1. wurtzite-stannite MgCu₂SiSe₄: r2SCAN+rVV10 energy of formation -0.6 eV per atom
2. monoclinic Zr₃Sc₃N₄ (space group C2/m, monoclinic): r2SCAN energy of formation -1.6 eV per atom
3. monoclinic Mo₂Ba₃O₉ (space group C2/c, monoclinic): HSEsol energy of formation -2.6 eV per atom
4. monoclinic Ti₂La₃LiO₉ (space group P2₁/c, monoclinic): r2SCANh energy of formation -3.6 eV per atom
5. CdBeSe2 (space group Pna21): r2SCAN energy of formation -0.8 eV per atom
6. hexagonal NbN (space group P-62m, hexagonal): r2SCAN energy of formation -1.3 eV per atom [lab value: NbN (phase not stated): formation enthalpy -59 kcal/mol (298 K)]
7. monoclinic Zr₂P₂O₁₂S (space group Pc, monoclinic): r2SCAN+rVV10 energy of formation -2.7 eV per atom
8. Ti6Sn2N (space group P-3m1): r2SCAN energy of formation -0.8 eV per atom
9. Pd2PtAg (space group Pmmm): rev-vdW-DF2 energy of formation 0.0 eV per atom
10. La4ZnTe3 (space group R-3m): rev-vdW-DF2 energy of formation -1.2 eV per atom
11. cubic NbInO₃ (space group Fd-3m, cubic): HSE06 energy of formation -2.1 eV per atom
12. tetragonal CuPd₆Mn₂ (space group P4₂/mnm, tetragonal): r2SCAN+rVV10 energy of formation -0.3 eV per atom